First-principles data

We ran PBEsol on the coincidence interface of C54 TiSi2(001) with bcc Ta(110) (matched at 6:15 surface cells, rotated by 10.7°, Ta strained by 1.6% and 0.2%, with a the shortest axis and c the longest) (remark: not checked against measurements; an idealized interface; its electronic or magnetic state is unsure) and found that its work of separation for cleavage within the TiSi₂, with its interfacial layer left attached is 3.33 J/m2.
We ran RPBE on the coherent interface of C54 TiSi2(001) with Al-terminated α-Al2O3(0001) (1:1 surface cell match, 0.1° rotation, Al₂O₃ strained by 0.4% and -0.2%, a < b < c setting) (remark: not checked against measurements; an idealized interface; a lower structure may exist; the interface was relaxed in a higher electronic state) and found that its work of separation for cleavage within the TiSi₂, with its interfacial layer left attached is 1.93 J/m2.